First-principles data

[r2SCAN+D3(BJ)] C₂₄H₁₄N₂O₂Te₂ [P2₁/c]: calculated band gap = 1.03 eV
[CAM-B3LYP] Pb5CdSe3Te3 [P3m1]: calculated band gap = 3.15 eV